Computed values

## A-La₂O₃, point defect C_La, charge +1, at a 4-fold site of O, 4-fold site of O and a 4-fold site of O, C1 symmetry
RPBE at r2SCAN's lattice results
remark: the structure may be metastable in r2SCAN
⟨d(C–O)⟩ over 3 O neighbors of the defect C: 1.312 Å